Task: estimate the r2SCAN result for the (10-10) surface of LiTl3Mo2O8 (space group P63mc).
Answer: surface energy per unit area 0.25 J/m^2

Task: estimate the HSEsol result for BiScO4 (space group P2/c).
Answer: average volume per atom 12.2 Å³ per atom